Relaxed structures from a DFT study of Al on In's site at the P core of the 90° Shockley partial in InP (F-43m)

They can include metastable forms and reference structures, such as a clean host or a free molecule. Learned potentials proposed many of the starting structures, and made any amorphous part.

The defect in the dipole's cell (AlIn287P288, charge +2, net moment 2 μB), relaxed in r2SCAN:
576
Lattice="20.4103 -20.5032 0.021 22.9027 20.5032 -0.0398 0 0 16.707" pbc="T T T"
P 11.419 -10.679 0.019
P 28.305 -7.26 0.001
In 8.951 -6.398 0.012
P 30.783 -3.865 0.008
P 37.693 -3.926 -0.004
P 8.859 -3.835 0.009
P 23.695 -3.838 -0.004
In 18.926 -2.986 0.001
P 3.573 -0.445 0.019
P 19.319 -0.446 0.003
In 8.174 0.443 0.036
P 36.883 2.934 -0.012
P 22.058 2.987 -0.006
P 15.003 3.113 -0.008
In 17.384 3.912 0
In 24.48 3.862 -0.011
P 31.883 6.347 0.034
P 24.592 6.416 -0.005
P 17.438 6.451 0.008
In 34.307 7.238 -0.011
In 19.833 7.287 -0.002
In 27.016 7.255 -0.002
P 19.839 9.837 0.004
P 27.05 9.818 -0.008
In 15.038 10.644 0.03
In 22.236 10.693 -0.01
In 29.47 10.667 0.004
P 29.439 13.234 -0.019
P 22.18 13.251 -0.017
In 17.371 14.03 -0.014
In 24.585 14.098 -0.025
In 31.865 3.766 0.106
P 14.977 13.189 0.068
In 14.549 0.604 0.203
In 33.185 -3.086 0.287
P 33.933 -0.616 0.897
In 12.046 0.638 1.433
P 36.007 -0.628 1.737
P 12.748 -3.717 1.946
In 12.673 -6.309 2.037
P 30.045 -0.503 2.004
In 25.375 0.443 1.991
In 40.861 0.448 2.026
P 11.435 3.069 2.007
In 6.753 3.903 2.029
In 13.795 3.984 2.043
In 9.062 7.305 2.036
In 23.227 17.507 2.042
P 22.866 20.058 2.026
P 17.633 -17.508 2.082
In 20.04 -16.647 2.085
P 19.917 -14.095 2.088
P 27.089 -14.06 2.073
In 15.031 -13.269 2.094
In 22.319 -13.237 2.085
P 15.039 -10.688 2.09
P 22.288 -10.683 2.086
P 29.448 -10.665 2.081
In 31.858 -9.879 2.086
In 10.216 -9.784 2.112
In 17.467 -9.825 2.092
In 24.686 -9.818 2.088
P 17.524 -7.257 2.097
P 24.725 -7.266 2.087
P 31.836 -7.345 2.075
P 10.235 -7.194 2.098
In 19.954 -6.406 2.089
In 27.123 -6.417 2.085
P 27.225 -3.862 2.077
P 5.218 -3.833 2.096
P 20.097 -3.845 2.098
In 36.514 -3.139 2.1
In 7.64 -2.961 2.129
In 22.524 -2.971 2.081
In 29.622 -3.043 2.093
In 15.28 -2.94 2.067
P 15.851 -0.439 2.148
P 22.928 -0.429 2.059
In 4.759 0.434 2.11
In 18.243 0.432 2.127
P 4.399 2.977 2.067
P 18.494 2.985 2.092
P 25.702 2.988 2.062
In 35.546 3.715 2.076
In 28.161 3.812 2.068
In 20.894 3.855 2.089
P 35.51 6.312 2.065
P 20.997 6.411 2.089
P 28.241 6.38 2.079
P 13.836 6.511 2.077
In 30.675 7.224 2.127
In 16.249 7.284 2.095
In 23.401 7.277 2.085
P 16.24 9.825 2.114
P 23.431 9.836 2.082
P 30.705 9.808 2.092
In 18.634 10.672 2.092
In 25.843 10.685 2.08
P 18.571 13.223 2.086
P 25.805 13.25 2.068
In 20.962 14.086 2.071
In 28.221 14.104 2.071
P 20.841 16.644 2.053
In 34.219 -6.533 2.219
P 7.222 -0.41 2.217
P 33.034 2.879 2.247
P 34.166 -3.996 2.409
In 32.348 0.412 2.646
P 12.183 -0.398 3.853
P 39.577 -0.436 4.046
In 28.823 0.422 4.038
In 37.091 0.427 3.984
In 11.605 -2.907 4.094
P 26.434 -0.439 4.132
In 1.137 0.434 4.142
P 14.902 2.998 4.124
P 36.856 2.97 4.144
P 7.917 3.126 4.145
In 39.294 3.838 4.124
In 10.303 3.979 4.099
P 10.262 6.505 4.124
P 24.439 16.642 4.136
In 19.64 17.527 4.129
P 21.234 -17.52 4.174
In 23.624 -16.65 4.175
P 16.28 -14.105 4.176
P 23.508 -14.102 4.176
In 18.699 -13.246 4.175
In 25.896 -13.24 4.172
P 11.424 -10.689 4.192
P 18.679 -10.686 4.176
P 25.855 -10.694 4.175
In 28.248 -9.858 4.172
In 13.836 -9.777 4.171
In 21.092 -9.83 4.176
P 21.143 -7.272 4.177
P 28.25 -7.322 4.177
P 13.868 -7.188 4.152
In 30.662 -6.587 4.188
In 16.321 -6.373 4.185
In 23.549 -6.404 4.174
In 9.024 -6.282 4.188
P 30.641 -4.067 4.168
P 37.705 -3.899 4.201
P 16.432 -3.806 4.195
P 23.685 -3.848 4.17
P 9.053 -3.668 4.186
In 3.938 -3.008 4.176
In 18.903 -2.971 4.183
In 26.09 -2.985 4.164
P 3.549 -0.46 4.158
P 19.34 -0.436 4.241
In 14.64 0.437 4.204
In 21.778 0.435 4.18
P 29.354 2.94 4.182
P 22.079 2.985 4.168
In 17.308 3.844 4.169
In 24.501 3.852 4.156
P 31.879 6.344 4.24
P 17.397 6.4 4.184
P 24.611 6.414 4.165
In 34.311 7.225 4.16
In 12.66 7.319 4.172
In 19.798 7.256 4.175
In 27.033 7.266 4.165
P 19.819 9.811 4.178
P 27.076 9.837 4.162
P 12.638 9.851 4.177
In 15.051 10.63 4.213
In 22.217 10.676 4.17
In 29.498 10.71 4.171
P 22.163 13.234 4.161
P 29.502 13.295 4.153
In 17.389 14.049 4.188
In 24.567 14.083 4.153
In 8.264 0.619 4.316
In 31.849 3.765 4.33
P 15.018 13.165 4.265
In 32.926 -3.12 4.488
P 32.249 -0.634 5.126
In 10.964 0.635 5.802
P 30.171 -0.635 5.949
P 36.128 -0.499 6.13
In 40.823 0.434 6.14
In 29.584 -3.13 6.243
P 4.396 2.987 6.242
P 11.428 3.093 6.194
In 28.127 3.841 6.248
In 13.843 3.898 6.238
In 9.065 7.302 6.222
In 25.843 10.673 6.249
P 25.8 13.237 6.238
In 20.96 14.092 6.249
In 28.215 14.088 6.235
P 20.834 16.652 6.222
In 23.222 17.516 6.22
P 22.858 20.068 6.182
P 17.608 -17.517 6.257
In 20.022 -16.658 6.261
P 19.906 -14.103 6.267
P 27.089 -14.059 6.27
In 15.074 -13.224 6.266
In 22.31 -13.246 6.267
P 15.056 -10.656 6.256
P 22.28 -10.69 6.268
P 29.45 -10.664 6.261
In 31.853 -9.856 6.294
In 10.217 -9.788 6.278
In 17.483 -9.816 6.264
In 24.677 -9.827 6.263
P 17.537 -7.254 6.261
P 24.712 -7.276 6.267
P 31.836 -7.321 6.321
P 10.233 -7.197 6.274
In 19.965 -6.406 6.269
In 27.112 -6.445 6.269
In 12.671 -6.316 6.26
P 5.208 -3.853 6.255
P 27.19 -3.894 6.264
P 20.105 -3.849 6.262
P 12.736 -3.721 6.261
In 7.626 -2.974 6.253
In 22.531 -2.979 6.263
In 36.508 -3.046 6.273
In 15.246 -2.917 6.299
P 7.06 -0.453 6.293
P 22.933 -0.438 6.27
In 4.659 0.438 6.251
In 18.093 0.438 6.305
In 25.346 0.457 6.251
P 18.473 2.98 6.257
P 25.682 2.999 6.256
In 20.886 3.843 6.25
In 35.642 3.84 6.275
In 6.757 3.904 6.263
P 13.826 6.447 6.253
P 20.994 6.402 6.258
P 28.23 6.402 6.263
P 35.56 6.4 6.251
In 16.231 7.265 6.276
In 23.4 7.265 6.251
In 30.662 7.252 6.305
P 16.233 9.81 6.304
P 23.43 9.826 6.253
P 30.7 9.827 6.267
In 18.63 10.656 6.268
P 18.577 13.206 6.273
In 34.23 -6.521 6.372
P 15.614 -0.371 6.408
P 33.221 2.939 6.428
P 34.191 -3.979 6.483
In 33.846 0.464 6.816
P 10.534 -0.471 8.067
In 29.127 0.416 8.201
In 37.366 0.404 8.164
P 21.232 -17.522 8.348
In 25.897 -13.2 8.348
In 28.276 -9.809 8.348
P 13.893 -7.228 8.33
P 16.476 -3.839 8.347
In 3.965 -2.994 8.349
In 11.281 -2.951 8.262
In 26.105 -2.961 8.349
P 39.754 -0.454 8.273
P 26.632 -0.434 8.265
In 1.128 0.428 8.331
In 21.737 0.441 8.335
P 36.884 2.935 8.343
P 7.941 3 8.325
P 22.058 2.988 8.345
P 29.39 2.959 8.315
P 15.003 3.112 8.343
In 10.285 3.949 8.298
In 24.48 3.862 8.341
In 39.296 3.853 8.32
P 24.592 6.416 8.347
P 10.255 6.48 8.307
In 34.307 7.239 8.343
In 12.655 7.298 8.342
In 19.833 7.287 8.35
P 27.05 9.818 8.345
In 22.236 10.693 8.342
P 29.439 13.234 8.333
P 22.18 13.251 8.335
In 24.585 14.098 8.327
P 24.458 16.658 8.308
In 19.639 17.492 8.318
In 23.622 -16.652 8.352
P 16.284 -14.091 8.358
P 23.517 -14.098 8.353
In 18.703 -13.236 8.358
P 11.42 -10.679 8.372
P 18.681 -10.675 8.358
P 25.877 -10.654 8.351
In 13.843 -9.804 8.351
In 21.095 -9.82 8.358
P 21.154 -7.26 8.363
P 28.305 -7.26 8.359
In 8.951 -6.398 8.365
In 16.336 -6.398 8.351
In 23.569 -6.398 8.367
In 30.704 -6.429 8.42
P 30.785 -3.866 8.367
P 37.692 -3.925 8.352
P 8.859 -3.835 8.363
P 23.698 -3.837 8.355
In 18.926 -2.986 8.354
P 3.573 -0.445 8.373
P 19.319 -0.446 8.355
In 8.174 0.443 8.39
In 17.384 3.912 8.352
P 31.883 6.349 8.39
P 17.438 6.451 8.36
In 27.016 7.255 8.352
P 12.633 9.837 8.363
P 19.839 9.837 8.356
In 15.037 10.646 8.393
In 29.47 10.667 8.357
In 17.37 14.031 8.359
In 31.866 3.769 8.465
P 14.975 13.191 8.463
In 33.186 -3.083 8.638
In 14.548 0.603 8.554
P 33.937 -0.614 9.249
In 12.046 0.637 9.786
P 36.01 -0.627 10.09
P 12.747 -3.718 10.298
In 25.372 0.445 10.345
P 17.635 -17.506 10.436
In 20.042 -16.645 10.439
P 19.92 -14.092 10.442
P 27.091 -14.056 10.427
In 15.031 -13.27 10.448
In 22.323 -13.233 10.44
P 15.039 -10.688 10.444
P 22.296 -10.679 10.442
P 29.448 -10.662 10.434
In 17.466 -9.825 10.447
In 24.694 -9.813 10.444
In 19.95 -6.405 10.447
In 12.672 -6.31 10.389
P 27.23 -3.863 10.436
P 5.219 -3.833 10.45
In 22.521 -2.968 10.436
In 15.279 -2.941 10.419
P 30.05 -0.53 10.368
P 22.926 -0.427 10.413
In 40.863 0.449 10.381
P 4.4 2.98 10.42
P 18.494 2.984 10.443
P 25.7 2.99 10.416
P 11.435 3.067 10.361
In 35.545 3.713 10.43
In 28.159 3.814 10.426
In 6.753 3.906 10.383
In 20.894 3.855 10.44
In 13.798 3.976 10.398
P 35.51 6.311 10.419
P 20.998 6.411 10.441
P 28.24 6.382 10.434
P 13.843 6.501 10.438
In 9.064 7.308 10.39
In 16.253 7.281 10.45
In 23.401 7.277 10.438
P 23.432 9.836 10.434
P 30.705 9.809 10.446
In 18.639 10.669 10.447
In 25.844 10.686 10.432
P 18.582 13.22 10.447
P 25.807 13.25 10.42
In 20.969 14.087 10.426
In 28.222 14.104 10.424
P 20.843 16.644 10.407
In 23.229 17.509 10.396
P 22.868 20.06 10.381
In 10.215 -9.785 10.466
In 31.844 -9.842 10.469
P 17.521 -7.256 10.453
P 24.756 -7.261 10.454
P 10.234 -7.194 10.451
In 27.163 -6.419 10.465
P 20.095 -3.843 10.453
In 29.637 -3.078 10.472
In 36.514 -3.138 10.456
In 7.641 -2.961 10.483
P 15.85 -0.44 10.499
In 4.76 0.436 10.463
In 18.242 0.431 10.478
In 30.674 7.226 10.482
P 16.246 9.821 10.47
P 31.764 -7.298 10.58
In 34.18 -6.531 10.6
P 7.223 -0.41 10.571
P 33.033 2.872 10.603
P 34.164 -3.994 10.762
In 32.35 0.402 11.002
P 12.182 -0.4 12.207
In 37.092 0.427 12.338
In 11.604 -2.908 12.448
P 39.578 -0.435 12.399
In 28.821 0.415 12.388
P 21.24 -17.514 12.528
In 23.63 -16.64 12.528
P 16.281 -14.104 12.53
P 23.52 -14.089 12.529
In 18.7 -13.245 12.528
In 25.91 -13.219 12.525
P 11.422 -10.691 12.545
P 18.681 -10.685 12.53
P 25.884 -10.667 12.529
In 13.835 -9.778 12.524
In 21.095 -9.828 12.529
In 28.279 -9.818 12.526
P 21.148 -7.27 12.53
P 28.403 -7.271 12.532
P 13.864 -7.189 12.506
Al 30.66 -6.55 12.545
In 16.316 -6.372 12.538
In 23.555 -6.403 12.528
In 9.024 -6.282 12.541
P 30.646 -4.19 12.527
P 16.429 -3.806 12.548
P 23.683 -3.846 12.523
P 9.052 -3.668 12.539
In 3.939 -3.006 12.529
In 18.899 -2.969 12.536
In 26.088 -2.984 12.517
P 3.55 -0.458 12.511
P 26.43 -0.438 12.485
In 1.14 0.439 12.496
In 21.775 0.438 12.533
P 29.353 2.934 12.536
P 14.905 2.99 12.477
P 22.077 2.987 12.522
P 36.857 2.969 12.498
P 7.918 3.127 12.498
In 17.31 3.84 12.522
In 39.295 3.839 12.478
In 24.498 3.854 12.509
In 10.304 3.979 12.453
P 17.403 6.396 12.537
P 24.61 6.416 12.518
P 10.263 6.505 12.477
In 34.309 7.223 12.514
In 12.662 7.316 12.526
In 19.802 7.253 12.528
In 27.031 7.269 12.518
P 12.643 9.847 12.53
P 19.825 9.808 12.531
P 27.075 9.839 12.516
In 22.222 10.675 12.523
In 29.497 10.711 12.525
P 22.171 13.234 12.515
P 29.502 13.296 12.507
In 17.391 14.049 12.54
In 24.573 14.085 12.507
P 24.44 16.643 12.489
In 19.642 17.528 12.483
P 37.707 -3.9 12.554
P 19.337 -0.434 12.594
In 14.64 0.43 12.557
P 31.878 6.341 12.594
In 15.054 10.628 12.566
P 15.022 13.163 12.617
In 8.264 0.62 12.669
In 31.846 3.762 12.682
In 32.91 -3.157 12.842
P 32.243 -0.667 13.473
In 10.964 0.634 14.155
P 30.163 -0.666 14.29
P 31.771 -7.272 14.526
P 36.127 -0.503 14.482
In 40.823 0.435 14.494
P 11.428 3.092 14.547
P 22.859 20.07 14.534
P 17.609 -17.516 14.61
In 20.024 -16.656 14.614
P 19.909 -14.101 14.62
P 27.091 -14.055 14.623
In 15.072 -13.227 14.619
In 22.314 -13.243 14.619
P 15.054 -10.658 14.609
P 22.286 -10.687 14.619
P 29.451 -10.662 14.616
In 10.216 -9.789 14.632
In 17.481 -9.816 14.617
In 24.684 -9.824 14.613
In 31.841 -9.819 14.618
P 17.534 -7.255 14.613
P 24.741 -7.273 14.607
P 10.232 -7.197 14.628
In 19.96 -6.405 14.617
In 27.149 -6.448 14.597
In 12.67 -6.317 14.614
P 5.208 -3.853 14.608
P 27.188 -3.897 14.614
P 20.102 -3.848 14.614
P 12.736 -3.721 14.615
In 29.59 -3.164 14.578
In 7.627 -2.974 14.607
In 22.527 -2.976 14.614
In 36.507 -3.049 14.625
P 7.061 -0.453 14.646
P 22.929 -0.436 14.622
In 4.66 0.441 14.604
In 25.342 0.459 14.603
P 4.398 2.99 14.596
P 18.473 2.979 14.613
P 25.68 3.001 14.609
In 20.885 3.843 14.605
In 28.124 3.843 14.597
In 35.637 3.833 14.627
In 6.758 3.908 14.616
In 13.846 3.89 14.59
P 13.832 6.437 14.599
P 20.995 6.402 14.614
P 28.229 6.404 14.615
P 35.558 6.395 14.604
In 9.068 7.305 14.575
In 16.235 7.261 14.628
In 23.401 7.265 14.605
P 23.431 9.826 14.609
P 30.7 9.827 14.621
In 18.635 10.653 14.62
In 25.843 10.674 14.604
P 18.588 13.203 14.619
P 25.802 13.237 14.593
In 20.968 14.093 14.6
In 28.216 14.088 14.59
P 20.836 16.653 14.575
In 23.223 17.518 14.573
In 34.194 -6.523 14.698
In 15.245 -2.918 14.654
In 18.092 0.437 14.661
In 30.661 7.251 14.658
P 16.24 9.805 14.653
P 34.192 -3.983 14.84
P 15.613 -0.372 14.763
P 33.217 2.924 14.777
In 33.839 0.446 15.162
P 10.534 -0.47 16.422
In 29.121 0.417 16.536
In 37.362 0.402 16.517
In 11.281 -2.951 16.617
P 39.752 -0.454 16.625
P 26.629 -0.435 16.614
P 21.232 -17.522 16.701
In 23.622 -16.653 16.706
P 16.284 -14.092 16.711
P 23.517 -14.098 16.706
In 18.703 -13.236 16.71
In 25.897 -13.2 16.702
P 18.68 -10.675 16.709
P 25.877 -10.655 16.705
In 13.843 -9.805 16.705
In 21.095 -9.82 16.707
In 28.276 -9.81 16.702
P 21.153 -7.26 16.706
P 13.893 -7.229 16.683
In 16.336 -6.398 16.705
In 23.568 -6.399 16.698
In 30.704 -6.429 16.689
P 16.476 -3.839 16.702
In 3.965 -2.994 16.703
In 26.102 -2.961 16.697
In 1.128 0.428 16.684
In 21.737 0.441 16.69
P 7.941 3 16.677
P 29.389 2.96 16.66
In 10.285 3.949 16.65
In 39.295 3.853 16.672
P 10.255 6.479 16.659
In 12.655 7.298 16.676
P 12.634 9.837 16.674
P 24.458 16.658 16.661
In 19.639 17.493 16.671
